Calculated properties

1. Cs2 I4 Se1 (I4/mmm, no. 139): DD-RSH-CAM calculated electronic band gap 3.58 eV
2. Cu2InGaTe4 (I-42m): DFT-r2SCAN formation energy -0.35 eV per atom
3. Cu1 Ta2 V3 (R-3m, no. 166): DFT-HSE06 (remark: without LO-TO splitting) highest phonon wavenumber at q = 0 (without LO–TO splitting) 346 cm⁻¹
4. Al1 Ga2 P1 Sb2 (Imm2, no. 44): DFT-r2SCAN formation energy -0.33 eV per atom
5. MgY2SiO6 (I4/m), on the lattice of MgLa2SiO6: DFT-r2SCAN calculated electronic band gap 4.06 eV
6. Mg6ZnO7 (R-3m): DFT-PBEsol θ_D^el 822.1 K
7. B1 Hf3 N2 (Immm, no. 71), biaxially strained by -2.25% in the (001) plane: DFT-r2SCAN atomic volume 11.9 Å^3/atom
8. Ba1 F6 Pb1 (R-3, no. 148), strained +2.25% in shear between [1-100] and [0001]: DFT-r2SCAN static k value 9.7
9. Cu3 Ge1 (Pm-3m, no. 221): DFT (LDA) formation energy 0.01 eV per atom
10. ordered Ge0.625Si0.375 (Cm, no. 8), (010)-plane biaxial strain: +2%, cell clamped out of plane: DFT-r2SCAN (remark: without LO-TO splitting) highest phonon wavenumber at q = 0 (without LO–TO splitting) 396 cm⁻¹
11. Mg2Cd2ZnTe5 (R3m): DFT-PBEsol lowest zone-center optical phonon frequency (negative if imaginary) 20.17 cm⁻¹, directionally averaged lattice thermal conductivity κ_L at 300 K 4.289 W/mK, κ_L perpendicular to c at 300 K 4.696 W/mK, c-axis lattice thermal conductivity at 300 K 3.475 W/mK, directionally averaged lattice thermal conductivity at 300 K without isotope scattering 4.372 W/mK
12. Au2 H1 P1 S4 (P1, no. 1): DFT-PBEsol atomic volume 21.7 Å^3/atom
13. Ag1 Au1 K2 Te2 (P-6m2, no. 187): DFT-HSE06 formation energy -0.76 eV per atom
14. ordered Sc0.2In0.6Ga0.2N (R3m, no. 160): DFT-PBEsol lowest zone-center optical phonon frequency (negative if imaginary) 50.11 cm⁻¹, directionally averaged lattice thermal conductivity κ_L at 300 K 41.67 W/mK, κ_L perpendicular to c at 300 K 51.50 W/mK, directionally averaged lattice thermal conductivity at 300 K without isotope scattering 42.27 W/mK
15. C40 VSi2 (P6422): DFT (LDA) formation energy -0.57 eV per atom; vs lab value: formation enthalpy -125.6 kJ/mol (hexagonal)
16. Bi2 O7 Sr2 (Imma, no. 74): DFT (LDA) (remark: doubtful: the gap is so narrow that the bands may be inverted) m_e* 0.23 m0